{"compound": "fluorinated α-Al2O3(0001) with 15.3 F/nm²", "system": "reaction Al(C2H5)* + F* + Zn(C2H5)2(g) → Al(C2H5)2* + ZnF(C2H5)(g) at a top Al atom (originally bonded to 3 O and 3 F), in-plane supercell area: 1.37 nm2", "method": "RPBE//r2SCAN+rVV10", "remark": "not checked against measurements", "reaction energy of the ligand's uptake [eV]": 2.64}
{"compound": "amorphous AlF3", "system": "reaction Al(acac)2* + F* + Hacac(g) → Al(acac)3* + HF(g) at a top Al atom (originally bonded to 5 F), 1.39 nm² cell", "method": "rev-vdW-DF2//r2SCAN+rVV10", "remark": "not checked against measurements; a state may be metastable; crowded by its periodic images; one site of one small amorphous model", "reaction energy of the ligand's uptake [eV]": 0.84}
{"compound": "clean a-HfO2", "system": "reaction Hf(acnac)2* + Hacnac(g) → Hf(acnac)3* + H* (on O) (acnac = 4-iminopent-2-en-2-olate) at a top Hf atom (originally bonded to 5 O), in-plane supercell area: 1.19 nm2", "method": "rev-vdW-DF2//r2SCAN+rVV10", "remark": "not checked against measurements; a state may be metastable; crowded by its periodic images; one patch of a glass that a learned potential made", "reaction energy of the ligand's uptake [eV]": -1.21}
{"compound": "β-ZrF4(100) with one extra ZrF4 unit", "system": "reaction ZrCl2* + F* + HCl(g) → ZrCl3* + HF(g) at the added Zr atom (originally bonded to 6 F), in-plane supercell area: 1.54 nm2", "method": "r2SCAN+rVV10", "remark": "not checked against measurements", "reaction energy of the ligand's uptake [eV]": 0.29}
{"compound": "β-ZrF4(-111)", "system": "reaction Zr(CH3)2* + F* + CH4(g) → Zr(CH3)3* + HF(g) at a top Zr atom (originally bonded to 6 F), 1.80 nm² cell", "method": "ωB97M-V//r2SCAN+rVV10", "remark": "not checked against measurements", "reaction energy of the ligand's uptake [eV]": 2.69}
{"compound": "fluorinated (010)-oriented beta-phase Ga2O3, fluorine areal density 11.6×10¹⁴ cm⁻²", "system": "reaction Ga* + DME(g) → Ga(DME)* (DME = 1,2-dimethoxyethane) at a top Ga atom (originally bonded to 3 F and 2 O), in-plane supercell area: 1.37 nm2", "method": "HSE06-D3(BJ)//r2SCAN+rVV10", "remark": "not checked against measurements; the surface is metastable, as it has a lower form", "reaction energy of the ligand's uptake [eV]": -1.87}
{"compound": "amorphous HfF4", "system": "reaction Hf(CH3)3* + F* + CH4(g) → Hf(CH3)4* + HF(g) at a top Hf atom (originally bonded to 6 F), 1.39 nm² cell", "method": "HSE06-D3(BJ)//r2SCAN+rVV10", "remark": "not checked against measurements; one site of one small amorphous model", "reaction energy of the ligand's uptake [eV]": 2.99}
{"compound": "adsorbate-free m-ZrO2(-111)", "system": "reaction Zr(OCH3)* + CH3OH(g) → Zr(OCH3)2* + H* (on O) at a top Zr atom (originally bonded to 6 O), in-plane supercell area: 1.33 nm2", "method": "HSE06-D3(BJ)//r2SCAN+rVV10", "remark": "not checked against measurements", "reaction energy of the ligand's uptake [eV]": -1.43}